Computed values

r2SCAN with HSE06 band edges gives FeAl on β-Ga2O3(001) (remark: this method failed its lab check) an Ec − EF at the interface of -0.06 eV and an EF − Ev at the interface of 4.25 eV.
r2SCAN+rVV10 predicts that the rhombohedral Sr2NBr(10-14)/ReO3-type ScF3(110) interface has a work of separation of 0.89 J/m², a d_min (film–substrate) of 2.02 Å and a dipole potential step across the interface of -3.32 eV.
HSE06 with spin–orbit coupling gives the AlP1−xSbx (x = 0.3125)/Ge interface on a (110) Ge substrate a valence-band edge of AlP0.6875Sb0.3125 above that of Ge of -0.870 eV, a calculated Eg(AlP0.6875Sb0.3125) of 1.405 eV and a calculated Eg(Ge) of 0.716 eV.
HSE06 with r2SCAN's spin-orbit shift gives a bilayer with WSi2N4 on top of WSeS a calculated Eg(WSeS) of 1.904 eV and a calculated Eg(WSi2N4) of 2.730 eV.
r2SCAN+rVV10 gives the hexagonal MoTe2(0001)/rhombohedral perovskite CsGeI3(11-20) interface a work of separation of 0.15 J/m², a d_min (film–substrate) of 3.75 Å and a dipole potential step across the interface of 0.07 eV.
dielectric-dependent PBE0 gives a GaInO3/SiGe3 gate stack (remark: a learned potential made the glass; this method failed its lab check) a calculated electronic band gap of the insulating layer of 3.382 eV.
r2SCAN+rVV10 predicts that the grossite CaAl4O7(110)/cubic SrO(100) interface has a work of separation of 1.83 J/m², a d_min (film–substrate) of 1.76 Å and a dipole potential step across the interface of 1.40 eV.
r²SCAN predicts that a V2AlC contact to CdTe(001) has an interfacial energy σ of 0.69 J/m².
r²SCAN predicts that largely disordered La3Cd on amorphous ZrO2 (remark: a learned potential made the glass) has a vacuum work function of the electrode cleaved from the insulator of 2.721 eV and a work of separation W_sep without relaxation of 4.394 J/m².
r2SCAN with HSE06 band edges gives a Be5Au contact to AlGaN2(0001) (remark: this method failed its lab check) an Ec − EF at the interface of -0.11 eV and an EF − Ev at the interface of 4.29 eV.
r2SCAN+rVV10 predicts that Fm-3m Al(111) on Fm-3m Cs2SnCl6(111) has a d_min (film–substrate) of 2.26 Å and a dipole potential step across the interface of 0.04 eV.
r2SCAN+rVV10 with HSE06 band edges gives Fd-3m Ge(100) on F-43m CdSe(100) a valence-band edge of Ge above that of CdSe of 1.56 eV and a conduction-band edge of Ge above that of CdSe of 0.84 eV. When the interface of Ge with CdSe is measured, the valence band offset is 1.3 eV (Ge's edge is the higher, Ge overlayer on f substrate, photoemission) and the conduction band offset is 0.23 eV (in size, amorphous Ge on cleaved CdSe, staggered gaps, photoemission).
r²SCAN predicts that a Pt7Cu contact to ZnO(0001) has an interfacial energy σ of 1.51 J/m².
r2SCAN+rVV10 with HSE06 band edges predicts that cubic TaIr3(110) on a rhombohedral B6P(01-12) substrate (remark: this method failed a lab check: a barrier's change between two metals on one substrate) has an Ec − EF at the interface of 1.44 eV and an EF − Ev at the interface of 1.76 eV.
r2SCAN with HSE06 band edges predicts that a ZrH contact to GaN(10-10) (remark: this method failed its lab check) has an Ec − EF at the interface of 0.73 eV and an EF − Ev at the interface of 2.42 eV.
r2SCAN+rVV10 predicts that P4/mmm TiAlN2(001) [rock salt (100)] on Amm2 BaTiO3(100) has a d_min (film–substrate) of 1.97 Å and a dipole potential step across the interface of -2.79 eV.
r2SCAN+rVV10 predicts that the orthorhombic Ag3AsS4(010)/orthorhombic Rb2P3(111) interface has a work of separation of 0.60 J/m², a d_min (film–substrate) of 2.10 Å and a dipole potential step across the interface of 2.36 eV.
r2SCAN with HSE06 band edges gives a Zr2Si contact to Si(110), with Se segregation (remark: this method failed its lab check) an Ec − EF at the interface of 0.31 eV and an EF − Ev at the interface of 0.81 eV.
r2SCAN with hybrid band edges gives a Zn0.6Si0.4O1.4/4H-SiC gate stack (remark: a learned potential made the glass) a valence band offset (VBO, hole barrier) of 2.485 eV.
r2SCAN with HSE06 band edges predicts that a NiP3 contact to Ge(100) (remark: this method failed its lab check) has an Ec − EF at the interface of 0.36 eV and an EF − Ev at the interface of 0.29 eV.
r2SCAN+rVV10 predicts that R-3m MgCN2(01-12) on Pnna GeAsSe(001) has a work of separation of 0.28 J/m², a d_min (film–substrate) of 3.17 Å and a dipole potential step across the interface of -0.03 eV.
r2SCAN+rVV10 with HSE06 band edges gives antimonene monolayer/Hf(0001) (remark: this method failed a lab check: a barrier's change between two contacts, against spectra) an Ec − EF at the interface of 0.756 eV and an EF − Ev at the interface of 0.714 eV.
r2SCAN+rVV10 with HSE06 band edges gives Fm-3m TaC(100) on F-43m SiC(110) (remark: this method failed a lab check: a barrier's change between two metals on one substrate) an Ec − EF at the interface of 0.48 eV and an EF − Ev at the interface of 1.74 eV.
r²SCAN gives a Nb contact to diamond(111) an interfacial energy σ of 2.00 J/m².